Calculated properties

formula, functional, remark, nearest-neighbour Al_ads–Co_surf distance [Å], d_min(Al_ads-Al_surf) [Å], nearest-neighbour H_ads–Co_surf distance [Å], nearest-neighbour C_ads–Co_surf distance [Å], nearest-neighbour C_ads–Al_surf distance [Å], length of the longest Al-C bond within the adsorbed species [Å]
Al(CH3CH(CH2)CH3)2(EtCp) adsorbed on Al/Co-terminated CoAl(110), rev-vdW-DF2, the program warned about an electronic state, 2.45, 2.63, 1.77, 2.05, 2.21, 2.20